First-principles data

We ran r²SCAN on CoSiN2 (P63/mmc, no. 194) and found that its density ρ is 5.034 g/cm^3, its average nearest-neighbor distance is 1.784 Å, its lattice constant a is 2.821 Å, its c-axis lattice parameter is 11.01 Å and its avg. NN distance at the Si site (2 neighbors) is 1.739 Å.

We ran HSE06 on ordered Cd1.5Hg0.5MnTe3 (P3m1, no. 156) (remark: not the ground state) and found that its density ρ is 5.672 g/cm^3, its average nearest-neighbor distance is 2.804 Å, its lattice constant a is 4.611 Å, its c-axis lattice parameter is 22.47 Å and its avg. NN distance at the Mn site (4 neighbors) is 2.786 Å.

We ran r²SCAN on TaPt3Zn2 (P4/mmm, no. 123) and found that its density ρ is 16.74 g/cm^3, its average nearest-neighbor distance is 2.696 Å, its lattice constant a is 2.847 Å, its c-axis lattice parameter is 10.98 Å and its avg. NN distance at the Ta site (12 neighbors) is 2.818 Å.

We ran r²SCAN on B2PN (R3m, no. 160) and found that its density ρ is 3.143 g/cm^3, its average nearest-neighbor distance is 1.691 Å, its lattice constant a is 2.908 Å, its c-axis lattice parameter is 14.42 Å and its avg. NN distance at the N site (4 neighbors) is 1.709 Å.

We ran r²SCAN on MgZnYSi2 (Pmmm, no. 47) and found that its density ρ is 4.191 g/cm^3, its average nearest-neighbor distance is 2.589 Å, its average distance d_avg from Mg to the 8 nearest atoms is 2.778 Å and its average distance d_avg from Zn to the 8 nearest atoms is 2.729 Å.

When 9R-ZnS is calculated with r²SCAN, the density ρ is 4.132 g/cm^3, the average nearest-neighbor distance is 2.333 Å, the lattice constant a is 3.808 Å, the c-axis lattice parameter is 28.07 Å and the avg. NN distance at the S site (4 neighbors) is 2.334 Å. When it is measured, the density is 4.13 g/cm³ (matraite (3R), calculated from cell for pure ZnS, X-ray) and a = 3.82, c = 28.08 Å (9R).

When W2IrRu (P4/mmm) is calculated with r²SCAN, the density ρ is 18.44 g/cm^3, the average nearest-neighbor distance is 2.745 Å, the lattice constant a is 2.775 Å, the c-axis lattice parameter is 7.730 Å and the avg. NN distance at the Ru site (12 neighbors) is 2.749 Å.

When Ta2CAs (R3m) is calculated with r²SCAN, the density ρ is 13.19 g/cm^3, the average nearest-neighbor distance is 2.328 Å, the lattice constant a is 3.291 Å, the c-axis lattice parameter is 18.08 Å and the avg. NN distance at the Ta site (3 neighbors) is 2.224 Å.